Computed values

orthorhombic Y3Se2S (Immm) was studied in DFT-r2SCAN, where its mean atomic volume equals 23.0 Å^3/atom.

Within DFT-r2SCAN, cubic La4Ir6O19 (I23) (non-spin-polarized) is found to have a mean atomic volume of 12.9 Å^3/atom.

SnSb4As3 (Pm) was studied in DFT-r2SCAN, where its mean atomic volume equals 28.0 Å^3/atom.

Within r2SCAN+rVV10, orthorhombic Si4TeS2 (Pmn2_1) is found to have a mean atomic volume of 23.7 Å^3/atom.